Simulation summary

Calculations on CuSbS [Pnma] with r²SCAN yield an E_f of -0.20 eV per atom.
Calculations on TiHf2N (010) [Immm, #71] with r²SCAN yield a specific surface energy of 2.02 J/m2.
Calculations on La2Be2O5 [C2/c] with HSE06 yield a theoretical direct band gap of 5.77 eV, a density of 6.11 g/cm^3 and a decomposition energy (negative if stable) of 27 meV/atom. Experiment gives it a density of 6.061 g/cm³ (monoclinic, single crystal, X-ray density, X-ray diffraction).
With r2SCAN, from the optical spectrum, we obtain for La2NF [R-3m] a plasma frequency of the conduction electrons of 4.21 eV.
Calculations on Hf4ScN5 [R-3m, #166] with Eliashberg theory (on r2SCAN's linear response, with PBEsol's spin-orbit correction) yield a clean-limit coherence length (r2SCAN, with any SOC correction) of 93 nm, a product λ⟨ω²⟩ of EPC constant and mean square phonon frequency in r2SCAN, with any SOC correction of 1097 meV² and a r2SCAN logarithmically averaged phonon energy ħω_log, with the spin-orbit coupling correction if any of 26.0 meV.
Calculations on VNbO5 [Pnma, #62] with r2SCAN+rVV10 yield a density of 3.24 g/cm^3, a decomposition energy (negative if stable) of 19 meV/atom and a cohesive energy of 6.41 eV per atom.
With r2SCAN+rVV10, we obtain for CuMn3Cl8 [C2/m] (remark: the magnetic order is undecided) a maximum local magnetic moment of 4.40 μ_B, a saturation magnetization of 0.26 T and an E(lowest non-FM order) − E(FM) of -9 meV per magnetic atom.
With HSE06, with r2SCAN's spin-orbit correction, we obtain for RbCeCuSe3 [Cmcm] a theoretical bandgap of the photodiode absorber of 1.55 eV.
Calculations on DyTiSbO6 [P312] with HSE06 (remark: 4f levels left out) yield a theoretical energy band gap of 4.63 eV.
With r²SCAN, we obtain for RuSi2 [Cmce, #64] a r2SCAN full-QHA average linear CTE at room temperature of 6.6 ppm/K and an absolute ratio of negative- to positive-Grüneisen mode contributions to thermal expansion at room temperature, calculated with r²SCAN of 0.00 %.
With r2SCAN+rVV10, we obtain for Tb5S7 [C2/m] (remark: 4f moments left out) a net spin moment of 0.00 Bohr magnetons per atom.
With r2SCAN+U, we obtain for MnLi2GeO4 [Pmn21, #31] a mean sound velocity (Debye average) of 3.64 km/s, a fastest elastic wave speed in any crystal direction of 6.99 km/s, a slowest speed of sound in any crystal direction of 2.97 km/s, a polycrystalline acoustic impedance of 23.4 MRayl and a Cahill minimum thermal conductivity κ_min at room temperature of 1.18 W/mK.
With Boltzmann equation in PET-OMat, on a structure that the potential relaxed and DFT didn't, we obtain for manganese(II) arsenate [I-4, #82] (temperature: 300) (remark: without scattering by spins) an average lattice thermal conductivity at room temperature from the Boltzmann transport equation with a machine-learned potential of 1.57 W/mK, a lattice contribution to the thermal conductivity at room temperature, maximum over all directions (Boltzmann transport, machine-learnt potential) of 1.80 W/mK, a lattice contribution to the thermal conductivity at room temperature, minimized over direction (Boltzmann equation, ML interatomic potential) of 1.11 W/mK, a ratio of maximum to minimum directional lattice thermal conductivity at room temperature from the Boltzmann transport equation with a machine learning interatomic potential of 1.61, an average isotopically pure lattice thermal conductivity at room temperature (BTE, machine-learning potential) of 1.57 W/mK and an a-axis lattice thermal conductivity at room temperature (BTE, machine-learned potential) of 1.80 W/mK.
With r²SCAN, we obtain for In7Pt4La3 [C2/m, #12] a density of 10.24 g/cm^3, a decomposition energy (negative if stable) of 10 meV/atom, a cohesive energy of 4.55 eV per atom and a DOS(EF) of 0.49 per eV per atom.
With r²SCAN, we obtain for NiNbB2 [Pnma, #62] a density of 7.52 g/cm^3, a decomposition energy (negative if stable) of -34 meV/atom, a cohesive energy of 6.52 eV per atom and a DOS(EF) of 0.23 per eV per atom.
Calculations on MgPdBi2 [P4/nmm] with r2SCAN+rVV10 yield a density of 9.66 g/cm^3, a decomposition energy (negative if stable) of 145 meV/atom, a cohesive energy of 3.05 eV per atom and a DOS(EF) of 0.44 per eV per atom.